Calculated properties

Formula; System; Theory; Remark; Si–O_mol distance at the attacked Si [angstrom]
hydrogenated amorphous silicon carbonitride (SiCN:H) with 39% H (modelled as Si36N22C28H54); reaction Si-H + H2O → Si-OH + H2 of one molecule with one Si-H bond, at one 1.5 Å bond picked as typical, with the attacked Si bonded to 1 H, 1 N and 2 C, and the leaving H to 1 Si, in the product; r²SCAN+rVV10; the glass is a bond-switching model; 1.66
amorphous organosilicate dielectric (SiCOH) averaging 0.67 methyl groups per silicon atom (simulated as Si27C18O45H54); reaction Si-CH3 + CH3OH → Si-OCH3 + CH4 of one molecule with one Si-CH3 bond, after reaction at one Si–C bond (1.83 Å) chosen for its low-lying transition state, where the attacked Si had 3 O and 1 C neighbors and the leaving C had 3 H and 1 Si, at 111°, 111° and 111° to the bond; r²SCAN+rVV10; the glass is a bond-switching model; 1.61